We ran DD-PBE0 on HSE06 geometries on a Ge–Nb defect pair (Ge_Zr–Nb_Zr) in baddeleyite (zirconium dioxide) (charge -2, spin 1/2, about C1 symmetry, nucleus: Zr with 7 O at 2.05 to 2.28 Å, 3.42 Å from the atom with the most spin) (remark: not checked against measurements) and found that its ⁹¹Zr nuclear quadrupole coupling constant (NQCC) is -22.8 MHz.
We ran r²SCAN+rVV10//rev-vdW-DF2 on Si2Cl6* → SiCl2SiCl3* + Cl* on Co/Si-terminated CoSi2(110) (remark: not checked against measurements) and found that its reaction energy E_rxn, non-interacting separate adsorbates is -1.34 eV.
When an In atom (neighbours O at 2.13, 2.16, 2.19, 2.20, 2.22 and 2.53 Å; nearest metal Zn at 3.24 Å; 5.16 Å from the defect) at an O vacancy holding one H (charge 0; as H on metal; the missing O was bonded to 2 In and 1 Zn; nearest metals In at 1.9 Å, Zn at 2.0 Å, In at 2.5 Å, Ga at 3.3 Å and In at 3.5 Å) in non-crystalline In–Ga–Zn oxide with [In]:[Ga]:[Zn] = 3:1:1 is calculated with HSE06 on r²SCAN geometries (remark: not checked against measurements; a learned potential made the glass; it may ionize in a larger cell; this method's Ga and In couplings were 30 to 70% too small in two measured radicals; the isotropic part lacks core polarization; this form is never the stable one in HSE06), the A_iso(¹¹⁵In) is 119 MHz, the principal value of A(¹¹⁵In) with the smallest magnitude is 117 MHz, the ¹¹⁵In hyperfine interaction along the principal axis of second-strongest coupling is 117 MHz and the largest-magnitude principal value of the ¹¹⁵In hyperfine tensor is 124 MHz.
When a Zr–N defect pair (Zr_Al–N_i) in 2H-aluminum nitride (q = 0, point group Cs) is calculated with RPBE at r²SCAN's lattice, the nitrogen–nitrogen bond distance in the defect centre is 1.489 Å.
When the reaction MeOH → OMe* + H* (dissociative adsorption) on uncovered Ge(100)-p(2×2) with buckled surface dimers (cell cross-section 1.28 nm² parallel to the surface) is calculated with r²SCAN+rVV10 (remark: not checked against measurements), the E_ads before reaction (negative = bound) is -0.89 eV, the reaction energy relative to the separated reactants is -1.28 eV and the energy change from the separated reactants to the product, at the best site located is -1.46 eV.
We ran DD-PBE0 on HSE06 geometries on a F–In defect pair (F_O–In_Sn) in rutile stannic oxide (charge +1, spin 1/2, about Cs symmetry, nucleus: Sn with 6 O at 2.01 to 2.18 Å, 2.18 Å from the atom with the most spin) (remark: the isotropic part lacks core polarization) and found that its isotropic component of the tin-119 hyperfine tensor is 107 MHz and its anisotropic ¹¹⁹Sn hyperfine coupling constant b (A∥ = a + 2b) is 5.54 MHz.
We ran r²SCAN with HSE06 band edges on the W interstitial (W_i) in cubic Al8SbAs7 in F-43m (atomically ordered alloy) (remark: a lower state may be missing; such peaks were too low in GaN) and found that its emission peak energy for radiative hole capture in charge state 0 is 0.90 eV.
We ran r²SCAN+rVV10 on r²SCAN geometries on (10-10) cleavage through a layer of interstitial H in hexagonal gallium(III) nitride (GaN) in P6_3mc (B4 structure, planar density of hydrogen atoms 6.04/nm², equivalent to 1 in each primitive cell of the plane, zero net cell charge, atomic layers 1.84 Å apart at the cleavage plane, each half ending in Ga and N) (remark: not checked against measurements; the guests shear the closed cell, which makes the changes in the works too low) and found that its change in rigid work of separation per H atom relative to the pure crystal is -3.25 eV, its ideal cleavage strength (rigid separation, estimated at the opening where the r2SCAN stress peaks) is 21.2 GPa and its relative change in cohesive strength vs. the pure crystal (estimated at the r2SCAN peak-stress separation) is -45.0 %.
We ran r²SCAN + T-matrix and Boltzmann transport on the Co interstitial (Co_i) in cubic boron arsenide in F-43m (1 × 10^20 defects per cm^3, each with charge +1 and 2 unpaired electrons, no phonon scattering by free carriers) (remark: this method missed its lab check on dopants that give free carriers; leaves out scattering by the defect's spin or reorientation) and found that its mean defect scattering rate of 1.5 THz phonons is 0.22 ns⁻¹, its mean defect scattering rate of 2 THz phonons is 0.83 ns⁻¹, its mean defect scattering rate of 3 THz phonons is 7.2 ns⁻¹, its mean defect scattering rate of 4 THz phonons is 72 ns⁻¹, its mean defect scattering rate of 6 THz phonons is 85 ns⁻¹ and its mean defect scattering rate of 8 THz phonons is 45 ns⁻¹.
We ran optB88-vdW//rev-vdW-DF2 on the reaction Ru(Me-amd)2(CO)2* → Ru(CH3NC(CH3)NCH2)(Me-amd)(CO)2* + H* on Ru(10-15) precovered with 10.6 B per nm² (1.69 nm² cell, Me-amd: N,N'-dimethylacetamidinate) (remark: the same calculation in rev-vdW-DF2 missed its lab check on clean surfaces' barriers; the barrier may be far too high, as the path may not begin at the reactant's lowest pose; the surface itself rearranges; the search may have missed a lower arrangement of the layer) and found that its energy of the activated complex relative to the reactant in the gas phase is -2.53 eV.
When a Ga atom (bonded to 3 N at 1.93 to 2.00 Å and 1 O at 2.10 Å; 0.0 Å from the defect's centre; 0.7 Å into the Al0.25Ga0.75N from the interface at the metal face (0001) of Al0.25Ga0.75N) at a Ga dangling bond (backed by three N) (charge +1; 0.7 Å into the Al0.25Ga0.75N from the interface at the metal face (0001) of Al0.25Ga0.75N) in a stack of slab of Al0.25Ga0.75N with SiO2-covered polar faces is calculated with HSE06 ΔSCF (remark: atoms' shifts narrowly missed their lab check; one small model of the interface), the Ga 2p core-level shift (CLS) referenced to the same atom in the defect-free cell is 1.64 eV.
When a Mg–W defect pair (Mg_Hf–W_Hf) in baddeleyite-type hafnia (charge +1, spin 1/2, about C1 symmetry, nucleus: O with 1 Mg at 2.16 Å and 2 Hf at 2.17 to 2.24 Å, with the most spin) is calculated with DFT-HSE06 (remark: this charge is never the stable one), the p contribution to the site's PAW-sphere spin magnetisation is 0.692 electrons.